Simulation summary

Crystal; Space group; Functional; Remark; Density of states within about 0.4 eV of the Fermi level [states/eV per atom]
Mg9Si5; P63/m; r²SCAN+D3(BJ); doubtful: the average over energy may be far from the value at the Fermi level itself, and can even change the other way; 0.066
face-centered cubic Pd; -; r²SCAN+SOC; -; 1.741